## ordered Mg0.5Hg0.25Zn0.25Te0.5Se0.5 in Pmm2
PET-OMat-S (machine-learned potential) results
Hill-averaged shear modulus GH: 15.57 GPa
VRH Young's modulus: 41.32 GPa
maximum zone-centre vibrational frequency of the computational cell: 262.3 cm⁻¹
ΔH_mix relative to Mg2HgZnTe4 (Pmm2) and Mg2HgZnSe4 (Pmm2): 15.12 meV per atom
Poisson's ratio (Hill): 0.327
polycrystalline longitudinal sound velocity: 3.479 km s⁻¹

## PtTa2S4Se2 in C2/m
BEEF-vdW results
cell volume per atom: 22.3 Å³/atom

## Ag4Si in I-42m
PBEsol results
elastic stiffness constant C33: 166.8 GPa
elastic stiffness constant C44: 55.65 GPa
intraband plasma frequency ωp (isotropic average): 3.407 eV
ωp (basal plane): 3.279 eV
Drude plasma energy ħω_p along the c axis: 3.649 eV
orientationally averaged ρλ figure of merit: 37.71 10⁻¹⁶ Ω m²

## Nb2N in P6_3/mmc
LDA results
heat of formation: -0.93 eV per atom
experimental value: Nb2N (phase not stated): formation enthalpy = -61.1 kcal/mol (298 K)